Simulation summary

Task: estimate the r²SCAN on HSE06 geometries result for Y replacing Si in 4H-silicon carbide (4H polytype, charge 0, spin 1/2, on the quasi-cubic site of Si, about Cs symmetry, nucleus: C with 3 Si at 1.85 to 1.88 Å and 1 Y at 2.23 Å, with the most spin).
Answer: Voronoi spin population of the atom 0.532 electrons

Q: What does r²SCAN on HSE06 geometries give for the C–Ge complex (C_O–Ge_Si) in low quartz (silica) (charge -1, spin 1/2, about C1 symmetry, nucleus: Si with 3 O at 1.63 to 1.65 Å and 1 C at 1.76 Å, 1.76 Å from the atom with the most spin)?
A: The Voronoi spin population of the atom is 0.035 electrons.

Q: What does PBEsol on HSE06 geometries give for the F–H complex (F_i–H_i) in monoclinic hafnium oxide (charge -1, spin 1/2, about C1 symmetry, nucleus: Hf with 7 O at 2.05 to 2.22 Å, 3.39 Å from the atom with the most spin) (remark: this charge is never the stable one)?
A: The Voronoi spin population of the atom is 0.037 electrons.

Task: estimate the DFT-HSE06 result for the Zn–O complex (Zn_Si–O_i) in c-silicon (charge -1, spin 1/2, about Cs symmetry, nucleus: Si with 4 Si at 2.36 to 2.37 Å, 5.56 Å from the atom with the most spin).
Answer: Voronoi spin population of the atom 0.058 electrons, PAW-sphere s spin population of the atom 0.005 electrons, p-orbital spin population in the atom's PAW sphere 0.015 electrons and Nd↑ − Nd↓ in the atom's PAW sphere 0.003 electrons

Task: estimate the r²SCAN on HSE06 geometries result for N replacing Si in zinc-blende SiGe (an ordered alloy, charge 0, spin 1/2, about Td symmetry, nucleus: Ge with 4 Si at 2.40 Å, 5.71 Å from the atom with the most spin, mean of 12 alike).
Answer: Voronoi spin population of the atom 0.000 electrons

Task: estimate the PBEsol on HSE06 geometries result for the Mg–vacancy complex (Mg_Si–V_N) in beta-silicon nitride (charge -2, spin 1/2, on the N site with 3 Si at a mean 1.73 Å, about Cs symmetry, nucleus: Si with 3 N at 1.78 Å, with the most spin).
Answer: Voronoi spin population of the atom 0.278 electrons

Q: What does DD-PBE0 on HSE06 geometries give for a vacancy of Ge next to a vacancy of Ge in diamond-cubic Ge [Fd-3m] (at the measured lattice, charge -2, spin 1, about C2h symmetry, nucleus: Ge with 4 Ge at 2.45 to 2.49 Å, 2.49 Å from the atom with the most spin, mean of 4 alike) (remark: the ground state is unsure; probably depends on the cell's size)?
A: The Voronoi spin population of the atom is 0.025 electrons.

Task: estimate the PBEsol on HSE06 geometries result for a Ga vacancy in 3C-gallium phosphide (charge -2, spin 1/2, about C3v symmetry, nucleus: Ga with 4 P at 2.32 to 2.39 Å, 4.48 Å from the atom with the most spin, mean of 6 alike).
Answer: Voronoi spin population of the atom 0.001 electrons